DFT results

ZrHf$_{3}$S$_{5}$Se$_{3}$ [Cm], -1% biaxial strain in the (100) plane by r2SCAN+D3(BJ) → computed minimum vertical band gap 0.796 eV
Pb2ZrTiO6 [Pmm2], +1% biaxial strain in the (100) plane, other dimensions held by PBE → computed minimum vertical band gap 2.348 eV
zinc-blende GaAs [F$\bar{4}$3m] by PBEsol → computed minimum vertical band gap 0.419 eV; vs observed: band gap = 1.4 eV (cubic, 298 K)
MoW$_{3}$S$_{12}$ [P4] by PBE0@PBE → computed minimum vertical band gap 2.084 eV